Calculated properties

With DFT-PBEsol, we obtain for ordered PbSnTe0.5Se1.5 [I4/mmm, No. 139] (remark: doubtful: the cell and its end members may not have kept one structure) an excess enthalpy over a mechanical mixture of P4/mmm PbSnTe2 and P4/mmm PbSnSe2 of 28.57 meV atom⁻¹.